DFT results

We ran r2SCAN ΔSCF on r2SCAN+rVV10 geometries on a C atom (in C4H11OSi; bonded to 3 H and C) of the adsorbed product of the step O-H* + SiMe3(OEt) → O-SiMe2(OEt)* + CH4 on amorphous SiO$_{2}$ with 4.1 OH groups/nm² (surface coverage 0.69 nm⁻²) (remark: not checked against measurements; one small patch, and a learned potential made the glass; the surface is metastable, as it has a lower form; the product may have lower forms) and found that its core-level C 1s binding-energy shift (relative to C bonded to 3 H and C in gaseous SiMe3(OEt)) is -0.08 eV, its initial-state part of the C 1s shift (relative to C bonded to 3 H and C in gaseous SiMe3(OEt)) is 0.66 eV and its final-state (screening) part of the C 1s shift (relative to C bonded to 3 H and C in gaseous SiMe3(OEt)) is -0.74 eV.